Simulation summary

Calculations on Fe_Co (site 1 of 2) in orthorhombic Co2Si (dicobalt silicide) (space group Pnma) (1/16 substitution) with GGA-PBEsol yield an average DOS within approximately ±0.4 eV of the Fermi level of 1.019 states/eV per atom, a spin polarisation in the vicinity of the Fermi level of -2.06 %, a total magnetization of the cell of 1.913 Bohr magnetons and a maximum spin magnetic moment on a single atom of 0.230 Bohr magnetons.
Calculations on TiV3O8 (space group P2/m) with GGA-PBE yield a net spin moment of 0.25 Bohr magnetons per atom.